Compound	System	Method	Remark	Boron-11 hyperfine tensor eigenvalue closest to zero [MHz]	Intermediate-magnitude principal value of the ¹¹B hyperfine tensor [MHz]	Principal ¹¹B hyperfine coupling constant with the largest absolute value [MHz]	Core-polarization contribution to the ¹¹B isotropic hyperfine coupling constant [MHz]
h-BN	vacancy–N complex (Va_B–N_B), at the measured lattice, charge +1, spin 1, about C2v symmetry, nucleus: B with 3 N at 1.42 to 1.44 Å, 2.5 Å from the atom with the most spin, mean of 2 alike	HSE06	in a test radical the isotropic part was over 25% off the all-electron value	-0.72	-0.87	-2.51	-0.72